{"formula": "(001)-oriented NaCl surface", "case": "14.0 Å film", "xc": "PBE", "electron affinity [eV]": 1.60, "experimental value": "NaCl (Fm-3m): electron affinity 0.5 eV"}